{"compound": "ZB indium phosphide", "system": "N interstitial defect (N_i), uncharged, spin magnetic moment 1 μB", "method": "HSE06", "remark": "from a small supercell, whose images affect the defect strongly", "nearest-neighbor N–P distance [Å]": 1.61, "N-In bond length (2 nearest In atoms) [Å]": 2.16}